First-principles data

formula, theory, shortest adsorbate-to-substrate C–Ir bond distance [Å], longest C–H bond in the adsorbed species [Å], max. C-C bond length (adsorbate) [Å], d(C–O) in the adsorbate [Å]
CHCH2CO adsorbed on the Ir (100) facet, rev-vdW-DF2, 2.05, 1.11, 1.53, 1.21